Simulation summary

cubic lead metasilicate (PbSiO$_3$) [Pm$\bar{3}$m]
functional: r²SCAN
remark: doubtful: two programs disagree under PBEsol
ε(0): 99.4

orthorhombic HfTaPt$_4$ [Cmmm]
functional: LAK
remark: doubtful: it includes the strain energy of another functional's geometry
ΔH$_{mix}$ relative to HfPt$_2$ (I4/mmm) and TaPt$_2$ (I4/mmm): -18.45 meV per atom